Simulation summary

Calculations on AuCuSn2 (P3m1) with PBE+D3 yield a formation energy of -0.11 eV/atom. Calculations on ZrHfSiO<sub>6</sub> (P2, No. 3) with LDA yield a lattice constant a of 5.697 Å, a lattice constant b of 6.353 Å, a lattice constant c of 5.662 Å, a density of 3.574 g/cm³, a mean distance to the nearest neighbour of 1.757 Å and a mean distance from Zr to its 4 nearest neighbours of 1.942 Å. With LDA, we obtain for the CdZn<sub>3</sub>O<sub>4</sub> (11-20) surface (P3m1, No. 156) (8.2-Å-thick slab) an electron affinity of 5.31 eV. Calculations on an I substitutional on Se (I<sub>Se</sub>) (next to 3 Pt) in TaPtSe<sub>4</sub> (P-3m1, No. 164) (1 of 16 replaced) with LDA (remark: doubtful: it includes the strain energy of another functional's geometry) yield a substitution energy of 0.36 eV. Calculations on a neutral vacancy on the Ga sublattice (V<sub>Ga</sub>) (site 5 of 5) in InGa<sub>5</sub>Te<sub>6</sub> (Cm, No. 8) (36-site supercell, all Δμ = 0 relative to the elemental phases) with MACE-MPA-0+D3(BJ) (machine-learned potential) yield a formation energy of 1.42 eV. With PBE, we obtain for a neutral vacancy on the Ga sublattice (V<sub>Ga</sub>) in InGa<sub>2</sub>P<sub>3</sub> (Cm, No. 8) (30-site supercell, all Δμ = 0 relative to the elemental phases) (remark: doubtful: it includes the strain energy of another functional's geometry) a formation energy of 4.03 eV. Calculations on the zinc oxide (10-10) surface (11.2-Å-thick slab) with HSE06 yield a calculated band gap of 2.49 eV. Experiment gives bulk ZnO (P63mc) a band gap of 3.2 eV (bulk). Calculations on Ca<sub>6</sub>Ag<sub>6</sub>SbAsP<sub>4</sub> (P-6, No. 174) with r2SCAN yield a density of 5.304 g/cm³, a mean distance to the nearest neighbour of 2.793 Å, a lattice constant a of 7.160 Å, a lattice constant c of 8.521 Å, a mean distance from As to its 9 nearest neighbours of 2.969 Å and a mean distance from Sb to its 9 nearest neighbours of 3.028 Å. Calculations on the Cd<sub>4</sub>HgS<sub>5</sub> (11-20) surface (R3m, No. 160) (8.3-Å-thick slab) with r2SCAN yield an ionization potential of 6.13 eV. With PBE, we obtain for a neutral Sn vacancy in A15 Zr3Sn (Pm-3n) (32-atom cell, Zr-rich) (remark: doubtful: it includes the strain energy of another functional's geometry) a formation energy of 2.47 eV. With r2SCAN, we obtain for Ge3Si5C4 (Pm) a mean distance from Ge to its nearest neighbour of 2.092 Å. Calculations on Hf<sub>3</sub>S<sub>4</sub>Se<sub>2</sub> (C2/m, No. 12) with PBE+D3(BJ) yield a volume of 22.5 Å³/atom.